First-principles data

Calculations on boundary diffusion of Si in hcp Ru along the (20$\bar{2}$1)[1$\bar{2}$10] symmetric tilt boundary with r²SCAN (remark: this method missed its lab check) yield an activation energy for migration of the Si–vacancy pair on Ru sites along [1$\bar{2}$10] of 1.21 eV and an activation energy for migration of the Si–vacancy pair on Ru sites along [10$\bar{1}$$\bar{4}$] of 2.42 eV.